Calculated properties

Q: What does rev-vdW-DF2 give for the TiSi(210) slab with one Zn atom substituted at the Ti site 0.8 Å below its Si/Ti-terminated surface (a > c > b)?
A: The Δz of Zn from the topmost clean-surface atoms (positive outward) is -0.45 Å, the shift of Zn from its lattice site is 0.40 Å, the closest zinc–silicon contact distance is 2.59 Å, the closest zinc–titanium contact distance is 3.10 Å, the Bader charge on Zn is 0.22 e and the largest atomic displacement in the host lattice is 0.11 Å.

Q: What does rev-vdW-DF2 give for Zn_Ni in NiAl(100) (Al-terminated, site depth 1.4 Å)?
A: The Δz of Zn from the topmost clean-surface atoms (positive outward) is -1.43 Å, the shift of Zn from its lattice site is 0.07 Å, the closest zinc–aluminum contact distance is 2.57 Å, the closest zinc–nickel contact distance is 2.79 Å, the Bader charge on Zn is -0.94 e and the largest atomic displacement in the host lattice is 0.14 Å.